DFT results

According to HSE06 on r²SCAN geometries, magnesium-doped InSb (F-43m) with a dopant concentration of 4.5×10²⁰ atoms/cm³ (3.12% of the indium replaced) (periodic array of neutral dopants, at the undoped r2SCAN+rVV10 lattice, no spin-orbit coupling) (remark: not checked against measurements) has a distance of the Fermi level below the top of the valence band when as many holes are added to the undoped host's rigid bands of 0.203 eV and a D(EF) for rigid bands of the pure host at matched hole density of 3.5e+21 per eV per cm³. At the DFT-r2SCAN level, AlAs:C (F-43m, [C] = 1.4×10²¹ cm⁻³, 6.25% of the As sublattice) (periodic array of neutral dopants, at the undoped r2SCAN lattice, no spin-orbit coupling) (remark: not checked against measurements) shows a Fermi energy below the valence band edge for jellium doping of the pure host to the same hole density of 0.227 eV. At the HSE06 on r²SCAN geometries level, BAs:Zn (F-43m, [Zn] = 2.3×10²¹ cm⁻³, 6.25% of the B sublattice) (periodic array of neutral dopants, at the undoped r2SCAN lattice, no spin-orbit coupling) (remark: not checked against measurements) shows a Fermi energy below the valence band edge for jellium doping of the pure host to the same hole density of 0.612 eV. According to DFT-r2SCAN, beryllium-doped SiGe (F-43m) with a dopant concentration of 3.7×10²⁰ atoms/cm³ (1.56% of the germanium replaced) (ordered alloy, periodic array of neutral dopants, at the undoped r2SCAN lattice, no spin-orbit coupling) (remark: not checked against measurements) has a distance of the Fermi level below the top of the valence band when as many holes are added to the undoped host's rigid bands of 0.296 eV and a D(EF) for rigid bands of the pure host at matched hole density of 4e+21 per eV per cm³.